First-principles data

At the r2SCAN+rVV10 level, aminated m-HfO₂(001) (3.8 μ-NH₂/nm², 3.8 μ-OH/nm²) + 1.9 adsorbed HF/nm² (A = 1.05 nm² per surface cell) (remark: a rebuilt layer, which a real surface needn't reach; from a provisional projection; the starting surface has a lower form) shows a mean ICOHP of the intact back bonds to N, O before the modification (surface Hf bonded to 1 F of the added atoms) of -4.70 eV and a mean ICOHP of the intact back bonds to N, O after the modification (surface Hf bonded to 1 F of the added atoms) of -4.57 eV.